Within r²SCAN+rVV10 with HSE06 band edges, the hexagonal Ru(0001)/tetragonal ZnSnAs₂(110) contact (remark: this method failed a lab check: a barrier's change between two metals on one substrate) is found to have a Schottky barrier height for electrons of 0.0188 eV and a Schottky barrier height for holes of 0.625 eV.